DFT results

* arsenic triiodide in R-3, -0.8% uniaxial strain along [1-100]: PBEsol+D3(BJ) electron effective mass m* 0.66 m₀
* AsNa4P3Zn4 in P-43m: PBEsol (remark: doubtful: the gap is so narrow that the bands may be inverted) electron effective mass m* 0.02 m₀